Computed values

| Compound | System | Method | Remark | Result |
|---|---|---|---|---|
| the reaction CH3CH2I* → CH3CHI* + H* on Mo(110) precovered with 10.7 F per nm² | 1.12 nm² cell | harmonic transition-state theory on optB88-vdW//rev-vdW-DF2 | the same calculation in rev-vdW-DF2 missed its lab check on clean surfaces' barriers; the layer has a lower arrangement that the search missed; the layer rearranges into a higher form than its reference, and a lower one may exist | log10 of the forward rate constant in s⁻¹ (200 °C) -0.3; log10 of the forward rate constant in s⁻¹ (300 °C) 1.9; log10 of the forward rate constant in s⁻¹ (400 °C) 3.4 |
| the reaction CO2* → CO* + O* on Ni-terminated δ-Ni2Si(100) (axes b < a < c) precovered with 5.7 CO per nm² | 1.05 nm² cell | rev-vdW-DF2 | this method missed its lab check on clean surfaces' barriers; the layer rearranges into a higher form than its reference, and a lower one may exist | activation barrier from the adsorbed reactant 0.67 eV; reverse activation barrier from the separately adsorbed products 1.34 eV; energy of the transition state relative to the gas-phase reactant 0.41 eV |